crystal & case & theory & remark & SAM formation energy per molecule vs the unfunctionalized surface and gas-phase precursor (negative if exothermic) [eV] & reaction energy per unit area relative to the uncoated surface and gas-phase molecules (negative = favorable) [eV/nm²] \\
\hline
bare Cu(100) & ordered monolayer of the thiol C4H10S (R-SH → RS* + ½ H2, R = butyl), 4.51 molecules per nm², 2 per cell & rev-vdW-DF2 & not checked against measurements; without the metal adatoms that real thiolates bind & -1.69 & -7.6 \\